DFT results

Formula	System	Method	Remark	Initial-state Zn 1s binding-energy shift (relative to its element's mean in the defect-free film) [eV]	Initial-state Zn 1s binding-energy shift (relative to the same atom without the defect) [eV]
amorphous InGaZnO₄ (a-InGaZnO₄)	Zn atom (bonded to 4 O; 2.82 Å from the defect) at an O vacancy (charge 0; the missing O was bonded to 1 In, 1 Ga and 1 Zn; nearest metals In at 1.4 Å, Ga at 1.6 Å, Zn at 2.3 Å, Zn at 2.8 Å and Zn at 3.0 Å)	r2SCAN meta-GGA	not checked against measurements; a learned potential made the glass; with the core hole its sign may differ	0.10	0.13